[r2SCAN meta-GGA] SrRh6Bi4 intermetallic (P-6m2): real part of the relative permittivity at 633 nm = 2.5, imaginary part of the dielectric function at 633 nm = 23
[r2SCAN meta-GGA] cubic Laves phase TaBe2: real part of the relative permittivity at 633 nm = -7.1, imaginary part of the dielectric function at 633 nm = 16
[r2SCAN+rVV10] C16H28N2O10PtS4 (P-1): energy above hull (E_hull) = 131 meV/atom, cohesive energy Ec = 4.51 eV/atom, density = 2.11 g/cm³, E_form (SOC) = -0.484 eV/atom
[r2SCAN meta-GGA] Ca2Te3O8 (P-1): average atomic basin volume of calcium from Bader analysis = 11.9 Å³, average atomic basin volume of tellurium from Bader analysis = 20.0 Å³, average atomic basin volume of oxygen from Bader analysis = 15.8 Å³
[r2SCAN meta-GGA] KBaYSi2O7 (P2_1/c): Ba quadrupolar coupling magnitude = 41.9 MHz, highest NQR transition frequency for Ba = 21.4 MHz, electric field gradient Vzz at Y = -2.14 ×10²¹ V/m², EFG asymmetry parameter η at the Y site = 0.57
[r2SCAN meta-GGA] BaAgZnSn2 (I-4m2): average atomic basin volume of barium from Bader analysis = 28.1 Å³, average atomic basin volume of silver from Bader analysis = 24.1 Å³, average atomic basin volume of zinc from Bader analysis = 19.9 Å³, average atomic basin volume of tin from Bader analysis = 30.2 Å³
[r2SCAN+rVV10] Rb4U3SnS12 (Im-3m): avg. Bader charge (Rb) = 0.85 e, avg. Bader charge (U) = 2.14 e, avg. Bader charge (Sn) = 1.34 e, avg. Bader charge (S) = -0.93 e
[r2SCAN meta-GGA] VCoIrZn intermetallic (F-43m), 193Ir Mössbauer spectroscopy: isomeric shift of iridium referred to Ir metal = 1.07 mm/s
[r2SCAN meta-GGA] Y12Ni5Al intermetallic (Immm): free-carrier plasma frequency = 1.68 eV, √⟨v_F²⟩ = 1.70 ×10⁵ m/s, ρλ = 32.0 ×10⁻¹⁶ Ω m², lowest Drude plasma frequency = 1.62 eV, highest plasma frequency ωp in any direction = 1.78 eV, electrical resistivity times electron mean free path (ρ·λ) for transport along the best axis = 29.3 ×10⁻¹⁶ Ω m²
[r2SCAN meta-GGA] W5Mo4 intermetallic (C2/m): nearest-neighbour W–Mo distance = 2.73 angstrom
[r2SCAN meta-GGA] Zn2Ga4Al intermetallic (R-3m): Zn 3d electron count per atom (filled states) = 10, occupied Zn 3d band centre relative to EF = -7.61 eV, Ga 4s electron count per atom (filled states) = 1.3, occupied Ga 4s band centre relative to EF = -5.48 eV, Ga 4p electron count per atom (filled states) = 2.1, occupied Ga 4p band centre relative to EF = -4.38 eV
[HSE06 hybrid DFT] IrH2Br6 (C2/c): largest unsigned sphere-projected magnetic moment among iridium sites = 0.51 μ_B, largest unsigned sphere-projected magnetic moment among bromine sites = 0.10 μ_B
[r2SCAN meta-GGA] barium palladium platinum silicide Ba2Pd6PtSi (C2/m): Si 3p electron count per atom (filled states) = 2.7, occupied Si 3p band centre relative to EF = -3.65 eV
[r2SCAN meta-GGA] Ti5Ru4Cu intermetallic (P4/mmm): imaginary part of the interband dielectric function at 3 eV = 26, imaginary part of the interband dielectric function at 5 eV = 13
[r2SCAN+rVV10] francium silver chloride Fr2AgCl4 (P4/mmm): Ag 4d electron count per atom (filled states) = 9.5, VBM-referenced center of mass of the occupied Ag 4d partial DOS = -3.59 eV, Cl 3p electron count per atom (filled states) = 5.6, VBM-referenced center of mass of the occupied Cl 3p partial DOS = -1.92 eV
[r2SCAN+rVV10] Sr2YbAsCl3 (P4/mmm): energy above hull (E_hull) = 83 meV/atom, cohesive energy Ec = 4.19 eV/atom, density = 4.22 g/cm³, E_form (SOC) = -2.303 eV/atom